DFT results

Calculations on ZrTaCoSi2 (I-4m2) (-1% biaxial strain in the (001) plane) with PBE yield a unit cell dimension a of 3.773 Å, a lattice parameter c of 11.13 Å, a D_calc of 8.119 g/cm³, a mean NN distance of 2.505 Å, a d_min(Co–first shell) of 2.487 Å and a largest Co–ligand distance in the first coordination shell of 2.668 Å.